Simulation summary

| Formula | Space group | Case | Theory | Remark | ΔP$_{min}$, lowest principal value of the transition-state elastic dipole tensor less the orientational average of the ground-state one (P > 0 for expansion) [eV] | Intermediate principal value of the saddle-point elastic dipole tensor relative to the orientation-averaged ground state (positive = expansive) [eV] | Highest principal value of the activation elastic dipole tensor (saddle point minus orientation-averaged ground state, positive for expansion) [eV] |
|---|---|---|---|---|---|---|---|
| WC-type tantalum nitride | - | vacancy-assisted diffusion of substitutional vanadium on tantalum sites, path: the lowest for long-range travel within one plane | GGA-PBEsol | not checked against measurements | -1.3 | 3.5 | 17.5 |
| rocksalt tantalum carbide | - | vacancy-assisted diffusion of substitutional gold on tantalum sites, path: the lowest for long-range travel | GGA-PBEsol | a rival form or path lies close; not checked against measurements | 0.6 | 10.9 | 13.5 |
| nickel | - | vacancy-assisted diffusion of substitutional niobium on nickel sites, path: the lowest for long-range travel | RPBE | this method missed its lab check | -2.0 | 1.2 | 8.1 |
| calcium fluoride | No. 225 | diffusion of interstitial gold, path: the lowest for long-range travel, charge +1 | r²SCAN | not checked against measurements | -2.1 | 8.0 | 9.1 |
| cuprous oxide | No. 224 | diffusion of interstitial argon, path: the lowest for long-range travel, charge 0 | HSE06 | an unconfirmed saddle; depends on the cell's size; not checked against measurements | -11.6 | -11.6 | -4.8 |
| theta-Al2O3 | C2/m | Au migration by the interstitial mechanism, path: the lowest for long-range travel along one line, charge +1 | HSE06 | a rival form or path lies close; not checked against measurements | -4.4 | 1.6 | 7.7 |
| gallium phosphide | - | diffusion of interstitial manganese, path: the lowest for long-range travel, charge +2 | r²SCAN | not checked against measurements | 0.0 | 3.0 | 3.0 |
| rhombohedral perovskite lanthanum aluminate | - | diffusion of interstitial silver, path: the lowest for long-range travel, charge +1 | GGA-PBEsol | rough, as the host's stress is far from linear; a rival form or path lies close; not checked against measurements | -4.0 | 7.8 | 14.0 |
| wurtzite beryllium oxide | - | diffusion of interstitial indium, path: the lowest for long-range travel, charge +1 | HSE06 | a rival form or path lies close; not checked against measurements | -3.0 | 2.2 | 18.1 |
| cadmium telluride | - | vacancy-assisted diffusion of substitutional phosphorus on tellurium sites, path: the lowest for long-range travel, charge +1 | HSE06 | not checked against measurements | -10.5 | -9.0 | -0.8 |
| zincblende boron nitride | - | diffusion of interstitial gallium, path: the lowest for long-range travel, charge +1 | r²SCAN | a rival form or path lies close; not checked against measurements | -29.3 | -5.3 | 36.1 |
| cubic scandium oxide | - | diffusion of interstitial tungsten, path: the lowest for long-range travel, charge +2 | GGA-PBEsol | the supercell may bias an open shell's anisotropy; not checked against measurements | -15.2 | -0.5 | 6.7 |